Simulation summary

Within DFT (PBEsol), a coherent rutile TiO₂/HfO₂ multilayer with periodic (100) stacking (alternating slabs of 3 and 1 cation planes, no applied stress, P2, directions indexed on the ideal rutile cell) (remark: not checked against measurements) is found to have a lattice parameter along the a axis of 4.650 Å, a lattice constant b of 4.646 Å, a lattice constant c of 3.037 Å, a unit-cell volume per formula unit (V/Z) of 32.81 Å³ and a maximum lattice angle deviation from 90° of 0.3 deg. Substitutional C adjacent to substitutional Zn in elemental silicon (μ_tot(q = 0) = 2 μB, μ_tot(q = -1) = 1 μB) was studied in HISS (remark: the spin is unsure; such barriers missed their lab check, and real ones can be far lower), where its Marcus electron-capture barrier, q = 0 equals 0.64 eV and its ΔE_b for h⁺ capture (Marcus), initial charge state -1 equals 0.12 eV.